{"formula": "HfO2", "sg": "Pca21", "xc": "DFT (PBE)", "remark": "doubtful: it includes the strain energy of another functional's geometry", "E − E(P21/c) [meV atom⁻¹]": 29.47}